Computed values

formula & symmetry & method & G$_{Hill}$ [GPa] & Young's modulus (Voigt–Reuss–Hill average) [GPa] & elastic tensor component C$_{11}$ [GPa] & elastic tensor component C$_{12}$ [GPa] & elastic tensor component C$_{13}$ [GPa] & elastic tensor component C$_{33}$ [GPa] \\
\hline
tetragonal Pd$_{2}$SrP$_{4}$ & I4/mmm & PET-OMAD-S (machine-learned potential) & 40.69 & 107.8 & 184.7 & 58.13 & 71.29 & 153.4 \\
tetragonal ordered Ba$_{2.5}$Ca$_{0.5}$Mg$_{2}$ & P4/mmm & MACE-MPA-0 (machine-learned potential) & 11.68 & 28.35 & 25.56 & 11.16 & 12.48 & 25.30 \\